compound  system  theory  remark  net Mo loading per cycle at T = 300 °C [atoms/nm²]  net Mo loading per cycle at T = 400 °C [atoms/nm²]
thermal ALD of Mo on Mo(321) from Mo(CH2CHCH2)Cp(CO)2, then O3, then H2  doses: 10 Pa for 2 s then 100 Pa for 10 s then 100 Pa for 10 s, with 5 s purges  a mean-field microkinetic model on rev-vdW-DF2 (worse than guessing on published processes)  this model missed its lab check; every site acts as a step edge in the model; the precursor already loosens a ligand as it lands; the model has no sink for the precursor's carbon, so any that stays limits growth; saturation is unsure, as dense layers rebuild the surface; by-products leave only because the model's crowding weakens their binding; self-limited growth  2.3  2.1